formula; space group; theory; bulk modulus [GPa]
FePt9Ga2; #123; r2SCAN meta-GGA; 243
Sc4NTe3; #65; r2SCAN meta-GGA; 78
C2H3CuN4; P21/c; r2SCAN+rVV10; 37
SrCo(SO4)2; #148; r2SCAN+U; 68